Simulation summary

We ran r2SCAN+rVV10 on a (010)-oriented monoclinic intermetallic In₄Bi₃ surface (space group P2₁/m) and found that its WF is 4.10 eV.

When a (150)-oriented orthorhombic zinc chromium nitride ZnCr₂N₃ surface (space group Immm) is calculated with r2SCAN meta-GGA, the WF is 4.45 eV.

When a (11-20)-oriented hexagonal zirconium tantalum niobium nitride ZrTa₃NbN₆ surface (space group P6₃22) is calculated with r2SCAN meta-GGA, the WF is 3.72 eV.

When a (001)-oriented triclinic intermetallic Ca₂Cu₃Zn₈Al₆ surface (space group P-1) is calculated with r2SCAN meta-GGA, the WF is 3.94 eV.

We ran r2SCAN meta-GGA on the (20-1) surface of HfZrCu (space group C2/m) and found that its WF is 3.98 eV.

We ran r2SCAN meta-GGA on the (101) surface of Mg5HgSi (space group P4/mmm) and found that its WF is 3.19 eV.

When a (110)-oriented cubic GeIrTe surface (space group P2₁3) is calculated with r2SCAN+rVV10, the WF is 4.80 eV.

When a (203)-oriented monoclinic intermetallic Ta₅Nb₄Ni₂₈ surface (space group C2/m) (no spin) is calculated with r2SCAN meta-GGA, the WF is 4.17 eV.